HSE06 (relaxed in HSE06) + transition-state theory with r2SCAN prefactors gives H interstitial in amorphous In-Ga-O (In:Ga = 1:2) (structure 7, 180 atoms per cell) (remark: a learned potential made the glass; the activation energy is too high, to judge by measurements) a log10 diffusion coefficient (cm²/s) of the defect with charge +1 at T = 100 °C of -19.1, a log10 diffusion coefficient (cm²/s) of the defect with charge +1 at T = 200 °C of -15.5, a log10 diffusion coefficient (cm²/s) of the defect with charge +1 at T = 300 °C of -13.1 and a log10 diffusion coefficient (cm²/s) of the defect with charge +1 at T = 400 °C of -11.5.

LAK on r2SCAN geometries predicts that an In atom (bonded to 6 O at 2.07 to 2.52 Å) in a-In-Ga-O (cation ratio In:Ga = 3:1) (pristine, quenched model 2) (remark: such values missed their lab check, which had only other elements; a learned potential made the glass; the sign means little, as η is near 1) has a quadrupole coupling constant C_Q of ¹¹⁵In of -286 MHz.

binary-encounter-Bethe (BEB) theory on Hartree-Fock orbitals with an ωB97M-V threshold gives gaseous NHtBu (name: tert-butylaminyl radical) (remark: its ionization threshold is unsure) a total electron-impact ionization cross section at the peak of 12.3 Å².

r2SCAN+rVV10//rev-vdW-DF2 predicts that Ti(HBr)NBr2 adsorbed on N/Ti-terminated TiN(100) (remark: the same calculation in rev-vdW-DF2 missed its lab check; a bond is so stretched that an adsorbate may be little more than its pieces; some starts fell apart, so it may be short-lived) has a formation energy ΔE_f with respect to solid titanium and gaseous HBr, NH3 and H2 of -5.78 eV.

r2SCAN+rVV10 predicts that a vacuum-separated Hf0.5Zr0.5O2 (110) slab containing 8 cation planes and constructed from the non-centrosymmetric orthorhombic structure (space group Pca2_1) (c is the polar axis, cation planes alternate between Hf and Zr, top and bottom surfaces each carry 3 excess O as peroxide per cell (37 Å²)) (remark: not checked against measurements; the k-mesh can miss a band edge) has a surface ionization potential on the side where the vacuum level lies higher of 7.51 eV, an ionisation potential referenced to the lower of the two faces' vacuum levels of 7.10 eV, an electron affinity (E_vac − E_C), higher-E_vac face of 4.78 eV, a depth of the conduction band minimum below the lower of the two surface vacuum levels of 4.37 eV and a calculated E_gap (counting any surface states) of 2.7 eV.

r2SCAN+rVV10 gives Hf(NEtMe)4 adsorbed on a free monolayer of WSe2 (undissociated, 0.66 molecules/nm²) a shortest non-bonded adsorbate H to surface Se distance of 3.04 Å and a largest change in hafnium-nitrogen bond length on adsorption of -0.020 Å.

ωB97X-D3(BJ) gives gaseous GeMe3(O2CH)⁻ (doublet, in loosely held pieces, anion of: (formato)trimethylgermane) (remark: the ion is at best metastable) a smallest Ge–C separation of 1.958 Å and a smallest Ge–O separation of 3.355 Å.

LAK gives LuNiSn (space group Pnma) (r²SCAN meta-GGA geometry, axes labelled c, a, b from longest to shortest) an areal ballistic conductance for transport normal to the (001) plane of 0.344 ×10¹⁵ S/m², an areal ballistic conductance for transport normal to the (100) plane of 0.411 ×10¹⁵ S/m², an areal ballistic conductance for transport normal to the (010) plane of 0.546 ×10¹⁵ S/m², an areal ballistic conductance for transport normal to the (110) plane of 0.505 ×10¹⁵ S/m², an areal ballistic conductance for transport normal to the (101) plane of 0.387 ×10¹⁵ S/m² and an areal ballistic conductance for transport normal to the (011) plane of 0.511 ×10¹⁵ S/m².

rev-vdW-DF2 predicts that a 6-atom Ag cluster on hydroxylated α-Al2O3(0001), with 15.3 bridging OH per nm² (unreacted with the surface) (remark: the same calculation in r2SCAN+rVV10 missed its lab check; the flat form isn't level) has an energy of the heaped or upright form less the flat-lying form of 0.10 eV.

optB88-vdW//rev-vdW-DF2 gives cyclo[CH(SiCl3)CHCHCHCH] adsorbed on Ni/Si-terminated NiSi(010) (axes b < a < c) (remark: the same calculation in rev-vdW-DF2 missed its lab check on binding energies) a ΔG of adsorption at 200 °C and a pressure of 10 Pa, harmonic adsorbate model of -0.75 eV, a ΔG of adsorption at 300 °C and a pressure of 10 Pa, harmonic adsorbate model of -0.44 eV and a ΔG of adsorption at 400 °C and a pressure of 10 Pa, harmonic adsorbate model of -0.12 eV.

LDA predicts that titanium-doped wurtzite Al0.75Sc0.25N (12.5% of the cation sites) with 4.17% compensating cation vacancies (no applied stress, one SQS realization with cell contents Al28Sc12Ti6N48) (remark: the same calculation in r2SCAN+rVV10 missed its lab check) has a high-frequency dielectric constant perpendicular to the c axis of 5.93 and an ε_∞ parallel to c of 6.53.

r2SCAN ΔSCF on HSE06 geometries predicts that a Si atom (bonded to 3 N at 1.73 to 2.10 Å and 1 Ga at 2.52 Å; 2.5 Å from the defect's centre; 1.7 Å into the amorphous Si3N4 from the interface at the Ga face (0001) of GaN) at a Ga dangling bond (backed by three N) (charge -1; 0.5 Å into the GaN from the interface at the Ga face (0001) of GaN) in a stack of GaN with Si3N4 films on its polar faces (remark: atoms' shifts narrowly missed their lab check; one small model of the interface; the defect has rebonded away from its first site; the frozen core made Si's shifts 12% too large in test molecules) has a silicon 2p binding energy minus its average over the interior of the amorphous Si3N4 lacking the defect of -0.93 eV.

a collision-limit estimate on ωB97M-V//PBE0-D3(BJ) predicts that the gas-phase reaction VCl3(OH) → VCl3 + OH (remark: not checked against measurements; unsure, as CCSD(T) disagrees) has an upper limit of log10 k∞ (k∞ in s⁻¹) at 200 °C of -19.1, an upper limit of log10 k∞ (k∞ in s⁻¹) at 300 °C of -12.7 and an upper limit of log10 k∞ (k∞ in s⁻¹) at 400 °C of -8.3.

PBE0-D3(BJ) predicts that gaseous AsMe2(NMe2) has a shortest As-C distance, centre to ligand of 1.956 Å, a longest arsenic-carbon distance from centre to ligand of 1.970 Å, a R(As-N), central atom-ligand of 1.858 Å, an IAO net atomic charge on the central arsenic atom of 0.69 e and a central-atom As charge from Bader charge analysis of 1.11 e.

transition-state theory with Eckart tunneling on PW6B95-D3(BJ)//ωB97X-D3(BJ) gives the exchange reaction AlH(CH3)2(g) + SiH2Cl2(g) → Al(CH3)2Cl(g) + SiH3Cl(g) (remark: not checked against measurements; overstated, as the saddle lies below the reactants) a log10 rate constant (cm3 molecule-1 s-1, 100 °C, high-P limit) of -13.1, a log10 rate constant (cm3 molecule-1 s-1, 200 °C, high-P limit) of -13.4, a log10 rate constant (cm3 molecule-1 s-1, 300 °C, high-P limit) of -13.6 and a log10 rate constant (cm3 molecule-1 s-1, 400 °C, high-P limit) of -13.7.

PBEsol + Boltzmann transport with a constant mean free path gives RhZn (space group Pm-3m) (relaxed using the r2SCAN functional) (remark: the same calculation in r2SCAN missed its lab check) an ordinary R_H (295 K, B → 0) of 1.66 ×10⁻¹⁰ m³/C.

r2SCAN+rVV10//rev-vdW-DF2 gives CCH2CH2CCCH2CHC* → CCH2CH2C* + CCH2CHC* on Ir(211) precovered with 3.7 O atoms/nm² (A = 1.09 nm²) (remark: the same calculation in rev-vdW-DF2 missed its lab check on clean surfaces' barriers; the layer rearranges into a higher form than its reference, and a lower one may exist) an activation energy from the adsorbed reactant of 0.91 eV.

r2SCAN+rVV10 with PBEsol's Born charges and ε∞ gives TiO2 in the rutile structure with Al on 2 of the Ti sites and 1 O site left vacant in 16 formula units (lowest arrangement found, (110) film strained 50% of the way to the lattice of MoO2, space group Cm, the ideal rutile cell's axes a ≤ b, single domain at 0 K and fixed strain) (remark: this method missed its lab check; the rutile cell can't hold a distortion that may lower it; for one orientation of the dopants; the cell is polar, so this may be a frozen ferroelectric's response; r2SCAN+rVV10 missed a lab check of how strain shifts anatase's soft mode; undoped rutile TiO2 comes out much too soft) a field-induced polarization perpendicular to the film at 1 MV/cm, for the softer field polarity of 5.15 μC/cm² and a stored energy density U (E = 1 MV/cm, out of plane, softer polarity) of 2.53 J/cm³.

PBEsol on HSE06 geometries gives a defect pair of carbon at an interstitial site and nitrogen at an interstitial site in diamond cubic silicon (space group Fd-3m) (charge 0, spin 1/2, about Cs symmetry, nucleus: Si with 4 Si at 2.33 to 2.36 Å, 3.15 Å from the atom with the most spin, mean of 2 alike) a N↑ − N↓ in the atom's Voronoi cell of 0.035 electrons.

scalar-relativistic CCSD(T) gives a free pair of neutral bromine and antimony atoms (lowest state found, E(AB) − E(A) − E(B)) (remark: not checked against measurements) an interaction energy ΔE_int at 1 Å of 213.5 eV, an interaction energy ΔE_int at 1.1 Å of 139.7 eV, an interaction energy ΔE_int at 1.2 Å of 93.43 eV, an interaction energy ΔE_int at 1.3 Å of 62.93 eV, an interaction energy ΔE_int at 1.4 Å of 42.12 eV and an interaction energy ΔE_int at 1.5 Å of 27.67 eV.

r²SCAN predicts that an O atom (bonded to 1 In and 2 Ga; 2.56 Å from the defect) at interstitial H (charge -1; as H on metal; nearest metals In at 1.8 Å, Zn at 2.2 Å, Zn at 2.9 Å, Zn at 2.9 Å and Ga at 3.1 Å) in a-InGaZnO (In:Ga:Zn = 1:3:2) (remark: not checked against measurements; a learned potential made the glass; usually not the lowest form at this charge; includes a lasting rearrangement of the glass; without the cell's charged background, about 0.2 eV higher per unit of positive charge; with the core hole its sign may differ) has an initial-state oxygen 1s core-electron binding energy minus its mean value in the film without defects of 0.03 eV and an O 1s binding energy shift in the initial-state approximation, relative to the same atom without the defect of 0.13 eV.

r2SCAN with semicore states gives an O atom (bonded to 2 In and 2 Zn at 1.98 to 2.13 Å) in amorphous InGaZnO4 of low density (4.75 g/cm³) (defect-free, quenched sample 5) (remark: such values missed their lab check; a learned potential made the glass) a ¹⁷O quadrupolar coupling constant C_Q of -2.53 MHz.

r²SCAN predicts that the molecular N2 interstitial defect in amorphous InGaO (In/Ga = 1/1) (ε_F at the CBM, chemical potential taken from N2 gas) (remark: a learned potential made the glass; not checked against measurements; without dispersion) has a s.d. of the q = 0 defect formation energy (DFE) among sites next to voids of 0.49 eV.

r²SCAN gives GaN (gallium nitride) (space group P6_3mc) (wurtzite phase, under uniaxial compressive stress in the [10-10] direction) a minimum phonon frequency over q-points commensurate with a small supercell at a compressive strain of 16% (excluding acoustic modes at Γ, imaginary given as negative) of 2.61 THz.

CCSD(T)//ωB97X-D3(BJ) gives the gas-phase ion-pair formation e⁻ + MoO(OH)2 → Mo(OH)2⁺ + O⁻ + e⁻ (remark: not checked against measurements; some of this molecule's thresholds have a large triples correction; a ground state's spin is unsure) a thermochemical threshold at 0 K of 12.44 eV.

B2GP-PLYP-D3(BJ)//ωB97X-D3(BJ) predicts that the gas-phase dissociative electron attachment e⁻ + V(O)Me3 → VMe3 + O⁻ (remark: not checked against measurements) has a thermochemical threshold at 0 K of 5.95 eV.

r2SCAN+rVV10 gives wurtzite GaN alloyed with Be and Sn at 4.17% and 4.17% of the cation sites, respectively (zero stress, single Ga44Be2Sn2N48 SQS, monodomain state) a clamped-ion piezoelectric constant e33 of -0.85 C/m2, a relaxed-ion minus clamped-ion piezoelectric constant e33 of 1.64 C/m2 and a clamped-ion elastic constant C33 of 462 GPa.

r2SCAN+rVV10 predicts that the reaction [C2H3O2]* + Ru(EtCp)2 → EtCp* + [C2H3O2]Ru(EtCp) (Ru(EtCp)2 = bis(ethylcyclopentadienyl)ruthenium) at a full inhibitor layer of acetic acid (bound by AcOH + OH* → C2H3O2* + H2O; 3.4 per nm²), less one molecule per cell, on amorphous SiO2 with 4.1 OH/nm² (supercell area of 1.45 nm²) (remark: not checked against measurements; from a constrained structure, not a true saddle; one patch of a glass that a learned potential made; the slab has a lower form) has an apparent activation energy relative to the separated reactants of 2.18 eV and an E_TS − E_IS, with the adsorbed state as initial state (IS) of 2.93 eV.

ωB97M(2)//PBE0-D3(BJ) predicts that the gas-phase reaction WCl2 → WCl + Cl (remark: a ground state's spin is unsure) has a bond dissociation enthalpy, ΔH_298 of 443.5 kJ/mol.

r²SCAN predicts that mode I cleavage on (311) in Cu (copper) (space group Fm-3m) (interlayer spacing 1.08 Å at the cleavage plane) has a traction at a rigid opening displacement of 0.15 Å of 12.5 GPa, a traction at a rigid opening displacement of 0.3 Å of 19.2 GPa, a traction at a rigid opening displacement of 0.45 Å of 22.1 GPa, a traction at a rigid opening displacement of 0.6 Å of 22.8 GPa, a traction at a rigid opening displacement of 0.8 Å of 21.7 GPa and a traction at a rigid opening displacement of 1.05 Å of 18.8 GPa.

r2SCAN+rVV10 predicts that tellurium-doped Hf0.5Zr0.5O2 in the polar Pca2_1 phase, Te on 3.12% of cation sites (fully relaxed, one Zr16Hf15TeO64 special quasirandom structure (SQS), single-domain, x_1 along the long axis and x_3 along P, with P referenced to fluorite) (remark: not checked against measurements) has a piezoelectric coefficient e33 of -1.33 C/m2, a piezoelectric coefficient e31 of -1.60 C/m2, a piezoelectric coefficient e32 of -1.51 C/m2, a piezoelectric coefficient e15 of -0.25 C/m2 and a piezoelectric coefficient e24 of 0.67 C/m2.

r2SCAN+rVV10//rev-vdW-DF2 predicts that the reaction cyclo[CH2CHCHCHCHCH]* → C6H6* + H* on Al-terminated Al3Ti(110) (remark: not checked against measurements) has an energy change of the surface reaction, each species adsorbed on its own of -0.34 eV.